Computed values

At the r²SCAN+rVV10 level, a Ga atom (in C2H6Ga; bonded to 2 C, and to 2 O of the surface) of the adsorbed product of the step GaMe3 → GaMe2* + Me* on bare wurtzite ZnO(10-10) (coverage 0.75 per nm²) (remark: the product may have lower forms) shows a bond length Ga-C of 1.97 Å, a shortest bond length Ga-O (to the surface) of 1.98 Å, a longest bond length Ga-O (to the surface) of 2.03 Å and a height above the adsorbate-free surface's top heavy atom of 1.5 Å.